Simulation summary

Crystal; Space group; Functional; Result
Ba2Cu3NiSi2; No. 156; HSE06; "DOS near EF (about ±0.2 eV) 0.288 states/eV per atom; isotropic shear modulus μ (Hill approximation) 27.66 GPa; VRH-averaged elastic modulus E 72.36 GPa; C11 146.6 GPa; C12 50.95 GPa; C13 18.06 GPa"
Ca2LiO6Ru; No. 87; AM05; "DOS near EF (about ±0.2 eV) 0.485 states/eV per atom; spin polarization ratio near the Fermi energy 32.93 %; largest atomic spin magnetic moment 0.394 μ_B"
O4Sr2Ta; No. 139; MS2; DOS near EF (about ±0.2 eV) 0.370 states/eV per atom
AuCu2Ni3Sb2; No. 38; r2SCAN; DOS near EF (about ±0.2 eV) 0.534 states/eV per atom